Calculated properties

* HgCd5S3Te3 [No. 8], ε_biax = +1.6% in the (001) plane: r2SCAN hole eff. mass (directional harmonic avg.) 0.280 m0, energy relative to the unstrained structure 2.647 meV atom⁻¹, average in-plane stress (σxx + σyy)/2 (tensile > 0) 0.949 GPa
* C10H8BrN3O2 [No. 11], ε_biax = +1% in the (001) plane: r2SCAN+D3(BJ) (remark: doubtful: the k-points may have missed a band edge, or a crossing of bands) hole eff. mass (directional harmonic avg.) 4.927 m0
* AgCNS [C2/c], +3% uniaxial strain along [100], other dimensions held: PBEsol hole eff. mass (directional harmonic avg.) 1.060 m0, energy relative to the unstrained structure 1.458 meV atom⁻¹, uniaxial stress (+ tensile, − compressive) 1.083 GPa
* Zn6SSeTe4 [No. 8]: PBEsol hole eff. mass (directional harmonic avg.) 0.252 m0
* HgSe [P3221], +2.4% uniaxial strain along [1-100]: HSE06 (remark: doubtful: two programs disagree under PBEsol) hole eff. mass (directional harmonic avg.) 1.130 m0; vs measured: unstrained HgSe (zinc blende, F-43m): hole mass = 0.78 m_e
* C5FeO5 [C2/c], -2.4% biaxial strain in the (100) plane: HSE06+D3 (remark: doubtful) hole eff. mass (directional harmonic avg.) 6.259 m0
* MgPb2ZnTe4 [Pmm2]: r2SCAN (remark: doubtful) hole eff. mass (directional harmonic avg.) 0.419 m0
* InAlHgSe2Te2 [No. 5]: PBEsol hole eff. mass (directional harmonic avg.) 0.185 m0
* Al2GaBN4 [No. 10]: r2SCAN hole eff. mass (directional harmonic avg.) 0.621 m0
* scheelite-type calcium selenate, lattice fixed to that of CaMoO4: AM05 (remark: doubtful) hole eff. mass (directional harmonic avg.) 5.998 m0
* Kr [Fm-3m], at 1.5 GPa: revTPSS (remark: doubtful) hole eff. mass (directional harmonic avg.) 1.621 m0
* Al4B3As7 [R3m], on the lattice of Ga4B3As7: PBEsol hole eff. mass (directional harmonic avg.) 0.207 m0
* La2SiO5 [C2/c]: PBEsol hole eff. mass (directional harmonic avg.) 2.059 m0
* RhSrBaH5 [No. 44], ε_[100] = -1.2%, uniaxial: r2SCAN (remark: doubtful) hole eff. mass (directional harmonic avg.) 1.876 m0
* CH4N2O [P-421m], at 3 GPa: r2SCAN+D3(BJ) hole eff. mass (directional harmonic avg.) 4.347 m0
* PbHOBr [No. 186]: TASK hole eff. mass (directional harmonic avg.) 1.978 m0
* C4H7BrINS2 [Cc], -3% uniaxial strain along [100]: rVV10 hole eff. mass (directional harmonic avg.) 2.177 m0, energy relative to the unstrained structure 0.194 meV atom⁻¹, uniaxial stress (+ tensile, − compressive) -0.137 GPa
* CsIrS2 [P63/mmc]: PBEsol hole eff. mass (directional harmonic avg.) 0.772 m0, polycrystalline shear modulus in the Voigt-Reuss-Hill approximation 44.32 GPa, VRH Young's modulus 111.7 GPa, second-order elastic constant C11 169.5 GPa, second-order elastic constant C12 61.47 GPa
* CO2 [P42/mnm]: LDA (remark: doubtful) hole eff. mass (directional harmonic avg.) 2.708 m0
* Ta2Co2AlAs [Ama2]: PBEsol hole eff. mass (directional harmonic avg.) 0.504 m0, energy relative to the ordered I-42d structure 7.474 meV atom⁻¹
* C2MgN2Se2 [P21/c]: rVV10 hole eff. mass (directional harmonic avg.) 0.937 m0
* Cs2PdF6 [Fm-3m]: PBEsol (remark: doubtful) hole eff. mass (directional harmonic avg.) 5.585 m0
* Hf6N6TeS2 [P-31m]: HSE06 (remark: doubtful) hole eff. mass (directional harmonic avg.) 0.508 m0
* BiSb3SeTe5, two-dimensional crystal: rSCAN (remark: doubtful) hole eff. mass (directional harmonic avg.) 0.270 m0
* KBaP [F-43m]: LDA hole eff. mass (directional harmonic avg.) 1.067 m0, polycrystalline shear modulus in the Voigt-Reuss-Hill approximation 12.61 GPa, VRH Young's modulus 33.51 GPa, second-order elastic constant C11 59.51 GPa, second-order elastic constant C12 19.11 GPa
* PdTlCsSe2 [No. 44]: r2SCAN (remark: doubtful) hole eff. mass (directional harmonic avg.) 1.121 m0
* BiYO3 [No. 164]: r2SCAN hole eff. mass (directional harmonic avg.) 0.979 m0
* InGaSSe [Pmn21], +2% biaxial strain in the (001) plane, other dimensions held: GLLB-SC (remark: doubtful) hole eff. mass (directional harmonic avg.) 0.586 m0
* Al2GaPAs2 [Imm2], +2.25% shear strain between [100] and [001]: LDA hole eff. mass (directional harmonic avg.) 0.235 m0, energy relative to the unstrained structure 1.950 meV atom⁻¹, σ_shear 1.285 GPa
* ordered Mo0.75W0.25Te2 [No. 44]: rev-vdW-DF2 (remark: doubtful: two programs disagree under rev-vdW-DF2) hole eff. mass (directional harmonic avg.) 1.524 m0
* Mo2ZnMgN4 [No. 164]: r2SCAN+rVV10 hole eff. mass (directional harmonic avg.) 0.652 m0
* MgHg3S4 [C2/m]: r2SCAN hole eff. mass (directional harmonic avg.) 0.461 m0